compound  symmetry  functional  u_rms of La along c at 298 K [angstrom]  root-mean-square displacement of lanthanum perpendicular to the c axis at 298 K [angstrom]  u_rms of Ni along c at 298 K [angstrom]  root-mean-square displacement of nickel perpendicular to the c axis at 298 K [angstrom]  u_rms of O along c at 298 K [angstrom]  root-mean-square displacement of oxygen perpendicular to the c axis at 298 K [angstrom]
perovskite NiLaO3  R-3c  r2SCAN+U  0.069  0.071  0.054  0.055  0.095  0.088